Simulation summary

the second transition state in the aqueous cleavage of the B-N bond of B(NH2)(OH)-NHB(NH2)2 (a cluster model of boron nitride) by water (helped by H3PO4), 3 further explicit waters, etchant at 1 mol/L, associative path; at this point: H transfer / ωB97M-V/SMD//B3LYP-D4 / B-N WBO (bond to leaving group): 0.81 / central B atomic charge (IAO): 0.84 e / charge of the departing N atom in the intrinsic atomic orbital basis: -0.86 e
fluorinated anatase TiO2(101) at 10.3 F/nm², reaction Ti* + 4 F* + SiI4(g) → Ti vacancy + TiF3I(g) + SiFI3(g) at a top Ti atom (originally bonded to 4 O and 2 F), 1.16 nm² supercell / HSE06-D3(BJ)//r2SCAN+rVV10 (remark: r2SCAN+rVV10 missed its lab check on which materials etch) / ΔE_overall per atom removed: 3.52 eV
Mn diffusion along the Σ7 (111) twist grain boundary in fcc Cu / r²SCAN (remark: this method missed its lab check) / Q along [3-2-1] (formation + migration): 1.48 eV / Q along [14-5] (formation + migration): 1.48 eV / minimum activation energy over directions, referenced to bulk diffusion: -0.41 eV / minimum Q_gb plus segregation energy, relative to lattice diffusion: -0.48 eV
Zr-doped layered hexagonal Al0.75Sc0.25N with charge-compensating cation vacancies (Zr on 6.25%, vacancies on 2.08% of cation sites), layers held flat, +1% biaxial strain relative to the wurtzite phase's (0001) plane, one Al32Sc12Zr3N48 SQS cell / r2SCAN+rVV10 (remark: not checked against measurements) / lattice parameter a: 3.308 Å / c-axis lattice parameter: 4.457 Å
hydroxylated hexagonal La2O3(0001) surface at a coverage of 10.0 OH nm⁻², Cl atom (bonded to La of the surface; accepting 3 H bonds from O) of reacted Cl2 (split into 2 × Cl (on La)), areal coverage of 0.83 per square nanometer / HSE06 ΔSCF on r2SCAN+rVV10 geometries (remark: its lab check passed, but had no case like this; one of several forms of this termination; the surface is metastable, as it has a lower form; other products may be lower; a little less sure, as it converged slowly) / Cl 2p3/2 binding energy (referenced to the vacuum level of the adsorbate-free surface, calibrated to one measured line): 201.01 eV
HfZrO4 [Pc], N on O's site next to Sc on Hf's site, polar orthorhombic phase, Hf and Zr in alternate (001) planes, charge 0, on the O site with 2 Hf at 2.04 to 2.13 Å and 1 Zr at 2.17 Å, atom: Sc with 6 O at 2.02 to 2.26 Å and 1 N at 2.21 Å, part of the defect / PBEsol ΔSCF on r2SCAN geometries (remark: such values missed their lab check, which had only other elements) / ΔE_B(Sc 2p) relative to Sc_Hf (q = -1): -0.37 eV
Si(100)-(2×1):H (one H per dimer atom), reaction Si-H* + Ti(C5Me5)(OMe)3 → Si-Ti(C5Me5)(OMe)2* + MeOH (ligand exchange on a hydrogen-ended surface), cell area 1.18 nm² / transition-state theory on rev-vdW-DF2//r2SCAN+rVV10 (remark: not checked against measurements; the products lie above the transition state; the saddle may be that of another motion) / log_10 k(100 °C) for barrier crossing by the adsorbed reactant (k in s⁻¹): -3.7 / log_10 k(200 °C) for barrier crossing by the adsorbed reactant (k in s⁻¹): -0.2 / log_10 k(300 °C) for barrier crossing by the adsorbed reactant (k in s⁻¹): 2.1 / log_10 k(400 °C) for barrier crossing by the adsorbed reactant (k in s⁻¹): 3.6
F-containing Σ7 (0001) CSL twist boundary in hcp Ru, substitutional at Ru site, 0.75 solute atoms/nm² / r2SCAN + Landauer transport (remark: this method missed its lab check on pure metals' clean boundaries; may not be converged) / excess specific resistance relative to the clean boundary: -0.005 fΩ m² / specific resistance: 0.622 fΩ m² / mean electron reflection probability: 51.2 % / Landauer conductance per unit area: 0.8229 ×10¹⁵ S/m²
c-BN, vanadium-for-B substitution, charge -1, spin 3/2, about C3v symmetry, nucleus: B with 4 N at 1.50 to 1.58 Å, 2.64 Å from the atom with the most spin, mean of 3 alike / PBEsol on HSE06 geometries / ¹¹B Fermi contact term A_iso: 4.30 MHz / axial part b of the boron-11 hyperfine tensor (where A∥ = a + 2b): 1.02 MHz / e²qQ/h for ¹¹B: -0.48 MHz / spin density integrated over the atom's Voronoi cell: 0.031 electrons
monoclinic ZrO2 [P21/c], C on O's site next to Ti on Zr's site, in its lowest form at each charge / HSE (remark: not checked against measurements) / minimum principal component of the elastic dipole tensor, charge state -2, Fermi level at the valence band maximum (positive for expansion): -2.3 eV / middle eigenvalue of the elastic dipole tensor, charge state -2, E_F at the valence band maximum (positive for lattice expansion): 0.7 eV / P_1 in the -2 charge state for E_F = E_v (elastic dipole principal values ordered P_1 ≥ P_2 ≥ P_3, positive for dilatation of the crystal): 8.2 eV
Al3Sc [Pm-3m], Br trapped at a vacancy of Al / PBEsol on rescaled r2SCAN geometries (remark: not checked against measurements) / base-10 logarithm of the number of vacancies per host atom needed to bind half of the bromine atoms at 100 °C: -54.1 / base-10 logarithm of the number of vacancies per host atom needed to bind half of the bromine atoms at 400 °C: -30.1 / base-10 logarithm of the number of vacancies per host atom needed to bind half of the bromine atoms at 800 °C: -18.9
Mo3Si [Pm-3n], Sb-for-Si substitution (SbSi) / optB86b-vdW on r2SCAN geometries (remark: not checked against measurements) / heat of solution of antimony (references: bulk Sb and bulk Si): 1.90 eV
fluorinated (-111) face of monoclinic-phase HfO2 carrying 18.3 fluorine atoms per square nanometer, surface Hf atom (bonded to 7 O and F; 5.5 Å below the adsorbate-free surface's top heavy atom) beside intact adsorbed AlEt3, areal coverage of 0.76 per square nanometer / r2SCAN ΔSCF on r2SCAN+rVV10 geometries (remark: its lab check passed, but had no case like this; the surface is metastable, as it has a lower form; partly dissociated, with a bond stretched by over 18%; its calibration, in a metal, may not carry over; a bond of the surface opens; less sure for a transition metal in a compound) / Hf 4f7/2 binding energy (referenced to the vacuum level of the adsorbate-free surface, calibrated to one measured line): 23.86 eV
β-Si3N4(0001) with F and NH coverages of 6.0 and 6.0 nm⁻², etch step (*N)SiF3 + COF2(g) → *N(COF) + SiF4(g) (COF2 breaking the last Si-N back bond; once the site has reacted with 2 HF), cell area 1.50 nm² / HSE06-D3(BJ)//r2SCAN+rVV10 with a CCSD(T) cluster correction (remark: not checked against measurements) / adsorption energy E_ads before reaction (negative = exothermic): -0.34 eV / net energy change from isolated reactants to isolated products: -0.86 eV / adsorbed product complex energy with respect to the isolated reactants: -1.17 eV
gas-phase abstraction Rh(EtCp)(CO)2 + H → Rh(cyclo[C(CHCH3)CHCHCHCH])(CO)2 + H2 / ωB97M-V//ωB97X-D3(BJ) / Eckart tunnelling correction κ for the highest-energy TS at 100 °C: 3.4 / Eckart tunnelling correction κ for the highest-energy TS at 200 °C: 2.1 / Eckart tunnelling correction κ for the highest-energy TS at 300 °C: 1.7 / Eckart tunnelling correction κ for the highest-energy TS at 400 °C: 1.5
amorphous In-Zn oxide (In:Zn = 5:1), mean spectrum of 8 random O atoms, defect-free, quenched sample 3, 1 eV broadening, energy scale calibrated to ZnO's measured peak / r2SCAN with half a core hole (remark: such values missed their lab check; a learned potential made the glass) / leading-edge position of the O K-edge XAS at σ_abs = 0.25 Mb: 531.26 eV / absorption-weighted mean photon energy ⟨E⟩ at the O K edge from 528 to 548 eV: 538.33 eV / location of the 1st of 2 maxima in the O K-edge absorption cross-section: 533.5 eV / E_peak (O K-edge XAS, 2nd of 2 peaks): 538.2 eV